## the transition state of the gas-phase protolysis RhF6 + HCl → RhClF5 + HF, quartet path, step 2 of 2
ωB97X-D3(BJ) results
absolute value of the imaginary frequency: 117 cm^-1
Hirshfeld partial charge summed over the first reactant's atoms: -0.24 e
sum of atomic spin populations over the first reactant: 2.07

## the transition state of the gas-phase protolysis GeH4 + H2O2 → GeH3OOH + H2, singlet path
ωB97X-D3(BJ) results
absolute value of the imaginary frequency: 1331 cm^-1
Hirshfeld partial charge summed over the first reactant's atoms: 0.03 e

## AlH(CH3)2 + CH3CH2OH → AlH(CH3CH2O)(CH3) + CH4 protolysis transition state in the gas phase, on the S = 0 spin surface
ωB97X-D3(BJ) results
absolute value of the imaginary frequency: 1313 cm^-1
r_Al–H (extra reactant–reactant bond): 1.80 Å
bond order (Mayer) of the additional Al···H bonding interaction between the reactants: 0.14
Hirshfeld partial charge summed over the first reactant's atoms: -0.04 e

## the transition state of the gas-phase protolysis WF4I2 + HI → WF3I3 + HF, singlet path
ωB97X-D3(BJ) results
absolute value of the imaginary frequency: 927 cm^-1
Hirshfeld partial charge summed over the first reactant's atoms: -0.18 e